Computed values

A neutral Sn vacancy in SrAg2Sn2 (I4/mmm) (25-atom cell) was studied in LDA, where its mean outward displacement of first-shell atoms from the defect site equals -0.636 Å and its largest atomic shift in the host crystal equals 1.276 Å.
A neutral In-site vacancy (VIn) in wurtzite indium(III) nitride (P6₃mc) (36-atom cell) was studied in r²SCAN, where its mean outward displacement of first-shell atoms from the defect site equals 0.227 Å and its largest atomic shift in the host crystal equals 0.265 Å.
A neutral N-site vacancy (VN) in trigonal Zr₃CN₂ (P3̄m1) (24-atom cell) was studied in GGA-PBEsol, where its mean outward displacement of first-shell atoms from the defect site equals 0.056 Å and its largest atomic shift in the host crystal equals 0.061 Å.
Within GGA-PBE, a neutral Au-site vacancy (VAu) (next to 3 Ag, 6 Au and 2 In) in trigonal Au₃AgIn (P3m1) (30-atom cell) is found to have a mean outward displacement of first-shell atoms from the defect site of -0.134 Å and a largest atomic shift in the host crystal of 0.520 Å.
Neutral antisite Se on the S sublattice (SeS) (site 2 of 7) in trigonal NbW₃S₇Se (P3m1) (36-atom cell) was studied in PBE+D3(BJ), where its mean outward displacement of first-shell atoms from the defect site equals 0.038 Å and its largest atomic shift in the host crystal equals 0.043 Å.
A neutral W vacancy in WGe2 (I4/mmm) (27-atom cell) was studied in GGA-PBE, where its mean outward displacement of first-shell atoms from the defect site equals -0.019 Å and its largest atomic shift in the host crystal equals 0.032 Å.
Within GGA-PBEsol, a neutral Ag-site vacancy (VAg) (site 2 of 2) in monoclinic trisilver tetroxide (P2₁/c) (28-atom cell) is found to have a mean outward displacement of first-shell atoms from the defect site of 0.211 Å and a largest atomic shift in the host crystal of 0.320 Å.
Neutral antisite Ge on the Si sublattice (GeSi) in monoclinic SnGe₃Si₂N₈ (C2) (28-atom cell) was studied in GGA-PBEsol, where its mean outward displacement of first-shell atoms from the defect site equals 0.091 Å and its largest atomic shift in the host crystal equals 0.102 Å.
Within PBE+D3(BJ), a neutral Zr-site vacancy (VZr) in trigonal ordered Zr₀.₅Ti₀.₅S₂ (P3̄m1) (24-atom cell) is found to have a mean outward displacement of first-shell atoms from the defect site of -0.041 Å and a largest atomic shift in the host crystal of 0.044 Å.
A neutral In-site vacancy (VIn) (next to 4 P) in rhombohedral In₂NP (R3m) (32-atom cell) was studied in GGA-PBE, where its mean outward displacement of first-shell atoms from the defect site equals -0.415 Å and its largest atomic shift in the host crystal equals 0.477 Å.
Within r²SCAN, a neutral Ga-on-In antisite in GaAl2InO6 (R3) (40-atom cell) is found to have a mean outward displacement of first-shell atoms from the defect site of -0.110 Å and a largest atomic shift in the host crystal of 0.158 Å.
Within GGA-PBEsol, a neutral Mo vacancy in PtMoO4 (Cmmm) (24-atom cell) is found to have a mean outward displacement of first-shell atoms from the defect site of 0.136 Å and a largest atomic shift in the host crystal of 0.182 Å.
Within GGA-PBEsol, a neutral Zn-site vacancy (VZn) in rhombohedral CdZnAsCl (R3m) (28-atom cell) is found to have a mean outward displacement of first-shell atoms from the defect site of -0.319 Å and a largest atomic shift in the host crystal of 0.320 Å.
A neutral Al-on-Nb antisite in Al2TaNbO8 (Pnc2) (48-atom cell) was studied in r²SCAN, where its mean outward displacement of first-shell atoms from the defect site equals -0.041 Å and its largest atomic shift in the host crystal equals 0.081 Å.
Within LDA, a neutral Cd-site vacancy (VCd) in wurtzite cadmium(II) selenide (36-atom cell) is found to have a mean outward displacement of first-shell atoms from the defect site of -0.247 Å and a largest atomic shift in the host crystal of 0.290 Å.
Within GGA-PBEsol, a neutral N-site vacancy (VN) (next to 6 Ti) in cubic Ti₃InN₄ (Pm3̄m) (32-atom cell) is found to have a mean outward displacement of first-shell atoms from the defect site of 0.187 Å and a largest atomic shift in the host crystal of 0.187 Å.
Within rev-vdW-DF2, neutral antisite W on the Te sublattice (WTe) (next to 3 Nb) in hexagonal NbWTe₄ (P6̄m2) (24-atom cell) is found to have a mean outward displacement of first-shell atoms from the defect site of -0.205 Å and a largest atomic shift in the host crystal of 0.217 Å.
Neutral antisite S on the Mo sublattice (SMo) in hexagonal ordered Mo₀.₅W₀.₅S₂ (P6̄m2) (24-atom cell) was studied in r²SCAN+D3(BJ), where its mean outward displacement of first-shell atoms from the defect site equals 0.025 Å and its largest atomic shift in the host crystal equals 0.058 Å.
Within r²SCAN, a neutral Sb-site vacancy (VSb) (4-fold site) in tetragonal LaAgSb₂ (P4/nmm) (32-atom cell) is found to have a mean outward displacement of first-shell atoms from the defect site of -0.214 Å and a largest atomic shift in the host crystal of 0.215 Å.
A neutral Pt-on-Se antisite in 1T-PtSe2 (P-3m1) (27-atom cell) was studied in GGA-PBEsol, where its mean outward displacement of first-shell atoms from the defect site equals -0.058 Å and its largest atomic shift in the host crystal equals 0.272 Å.
A neutral Al-site vacancy (VAl) (site 1 of 4) in monoclinic GaAl₄P₄As (Cm) (30-atom cell) was studied in GGA-PBE, where its mean outward displacement of first-shell atoms from the defect site equals -0.020 Å and its largest atomic shift in the host crystal equals 0.073 Å.
Within GGA-PBE, a neutral O-site vacancy (VO) (next to 1 Ge, 1 Si and 1 Sn) in orthorhombic SnGe₂SiO₈ (Cmm2) (24-atom cell) is found to have a mean outward displacement of first-shell atoms from the defect site of -0.080 Å and a largest atomic shift in the host crystal of 0.337 Å.
A neutral Ta-site vacancy (VTa) in orthorhombic TaWSi₄ (Cmmm) (36-atom cell) was studied in r²SCAN, where its mean outward displacement of first-shell atoms from the defect site equals -0.077 Å and its largest atomic shift in the host crystal equals 0.124 Å.
Within GGA-PBE, a neutral Na-site vacancy (VNa) in cubic NaAu₂ (Fd3̄m) (24-atom cell) is found to have a mean outward displacement of first-shell atoms from the defect site of -0.031 Å and a largest atomic shift in the host crystal of 0.206 Å.
A neutral Na-site vacancy (VNa) (site 2 of 2) in cubic Na₅C₃N₆ (Im3̄m) (28-atom cell) was studied in GGA-PBE, where its mean outward displacement of first-shell atoms from the defect site equals 0.196 Å and its largest atomic shift in the host crystal equals 0.196 Å.
Neutral antisite Ge on the Si sublattice (GeSi) (site 5 of 5) in orthorhombic ordered Si₀.₅Ge₀.₅ (Imm2) (30-atom cell) was studied in GGA-PBEsol, where its mean outward displacement of first-shell atoms from the defect site equals 0.039 Å and its largest atomic shift in the host crystal equals 0.039 Å.
A neutral Mg-site vacancy (VMg) (next to 3 S and 1 Se) in trigonal Mg₄S₂SeTe (P3m1) (32-atom cell) was studied in GGA-PBE, where its mean outward displacement of first-shell atoms from the defect site equals 0.059 Å and its largest atomic shift in the host crystal equals 0.158 Å.
Within GGA-PBE, neutral antisite Rh on the Zn sublattice (RhZn) in tetragonal Y₂RhZn (P4/mmm) (32-atom cell) is found to have a mean outward displacement of first-shell atoms from the defect site of -0.061 Å and a largest atomic shift in the host crystal of 0.062 Å.
A neutral Sb vacancy in NaSbO2 (C2/c) (32-atom cell) was studied in r²SCAN, where its mean outward displacement of first-shell atoms from the defect site equals 0.581 Å and its largest atomic shift in the host crystal equals 1.236 Å.
Within GGA-PBEsol, neutral antisite vanadium on the Zn sublattice in monoclinic zinc metavanadate (C2) (36-atom cell) is found to have a mean outward displacement of first-shell atoms from the defect site of -0.164 Å and a largest atomic shift in the host crystal of 0.436 Å.
Within GGA-PBEsol, a neutral N-site vacancy (VN) (site 4 of 4) in alpha-trisilicon tetranitride (28-atom cell) is found to have a mean outward displacement of first-shell atoms from the defect site of -0.087 Å and a largest atomic shift in the host crystal of 0.087 Å.
A neutral Bi-site vacancy (VBi) (4-fold site) in orthorhombic BaPd₂SbBi (Pmm2) (30-atom cell) was studied in GGA-PBE, where its mean outward displacement of first-shell atoms from the defect site equals -0.032 Å and its largest atomic shift in the host crystal equals 0.107 Å.